DFT results

beta-gallium oxide; GFN1-xTB (tight binding); energy relative to the R-3c phase: -115.7 meV atom⁻¹
ferroelectric lithium niobate (space group #161); DFT (LDA); energy relative to the R-3c phase: -25.14 meV atom⁻¹
orthorhombic LaGaO<sub>3</sub> (lanthanum gallate) (space group #74); MACE-MPA-0 (machine-learned potential); energy relative to the R-3c phase: -0.63 meV atom⁻¹
CuNbO3 (space group R3c); DFT-PBE; energy relative to the R-3c phase: -5.28 meV atom⁻¹
tetragonal LaAlO<sub>3</sub> (lanthanum aluminate) (space group #140); LDA (VWN) (remark: doubtful: it includes the strain energy of another functional's geometry); energy relative to the R-3c phase: -0.26 meV atom⁻¹
YAlO3 (space group Imma); DFT-PBE (remark: doubtful: it includes the strain energy of another functional's geometry); energy relative to the R-3c phase: -2.24 meV atom⁻¹